O₆RbW₂ in No. 225, +3% biaxial strain in the (001) plane | r²SCAN | DOS near E_F (about ±0.2 eV): 0.157 states/eV per atom
CoPd₃Si₄ in No. 6, -2.4% biaxial strain in the (001) plane | PET-MAD-S 1.6 (machine-learned potential) | E_strained − E_unstrained: 12.79 meV atom⁻¹ | half-trace of the in-plane stress tensor (compression negative): -6.238 GPa
BaSrRu2O6 in Amm2, -1.5% biaxial strain in the (100) plane | PBE | largest O–ligand distance in the first coordination shell: 2.055 Å | strain component in the direction normal to (100): 0.919 %
C₄Ta₃V in No. 11, +2% biaxial strain in the (001) plane | PET-OMAD-S (machine-learned potential) | E_strained − E_unstrained: 12.19 meV atom⁻¹ | half-trace of the in-plane stress tensor (compression negative): 9.216 GPa
CFe₃W₃ in No. 227 | PBE | atomic volume: 12.1 Å³ per atom
ordered Sc₀.₅Al₀.₅BN₂ in No. 6, on the lattice of GaAlB2N4 | PBE0 | computed minimum direct band gap: 5.113 eV
CrCuS₄Sn in No. 74 | PBEsol+U | magnetization M: 0.00 μB/atom
ordered PbZr₀.₅Ti₀.₅O₃ in No. 99, -1.2% biaxial strain in the (110) plane | PBEsol | strain component in the direction normal to (110): 0.848 %